Simulation summary

crystal & space group & method & shear modulus [GPa] & Young's modulus [GPa] \\
\hline
orthorhombic Cs$_2$Te$_3$ & Cmc2$_1$ & r2SCAN+rVV10 & 7.9 & 19.8 \\
monoclinic Cs$_2$SrVO$_4$ & P2$_1$/m & r2SCAN+U & 14 & 38 \\
vysotskite (PdS) & - & r2SCAN+rVV10 & 35 & 97 \\
NiAs-type TiSe & P63/mmc & r2SCAN+D4 & 72 & 168 \\
monoclinic Mn$_2$NiAl$_2$B$_2$ & P2/m & r²SCAN & 122 & 288 \\
triclinic AuSbTe & P$\bar{1}$ & r2SCAN+rVV10 & 22 & 54 \\
ZnBe15O16 & P-4m2 & r²SCAN & 147 & 361 \\
cubic ZnSeS & P2$_1$3 & r²SCAN & 35 & 90 \\
monoclinic LiCuAs$_3$P & P2$_1$ & r2SCAN+rVV10 & 31 & 81 \\
Pb9Mn3O16 & P-4n2 & r²SCAN & 16 & 45 \\
orthorhombic Ag$_2$Au$_4$Bi & Cmcm & r²SCAN & 20 & 56 \\
NaCaCu2Sb2 & P4mm & r2SCAN+rVV10 & 26.7 & 68.6 \\
tetragonal CaYSi$_4$ & I$\bar{4}$m2 & r²SCAN & 40 & 103 \\
triclinic Na$_2$CuTiO$_4$ & P$\bar{1}$ & r2SCAN+U & 64 & 160 \\
tetragonal MgRu$_2$O$_6$ & P4$_2$/mnm & r²SCAN & 86 & 227 \\
hexagonal TiSnO$_3$ & P6$_3$22 & r²SCAN & 23 & 57 \\